First-principles data

Task: estimate the TASK result for oxygen vacancy (V_O) close to the interface between amorphous Hf0.5Zr0.5O2 and amorphous SiO2 (0.3 Å into the amorphous Hf0.5Zr0.5O2 from interface 1) (remark: one site in one model; a metastable level in HSE06; the same calculation in HSE06 missed its lab check).
Answer: Fermi level above the amorphous Hf0.5Zr0.5O2 VBM at which charge states +1 and 0 have equal formation energy 2.01 eV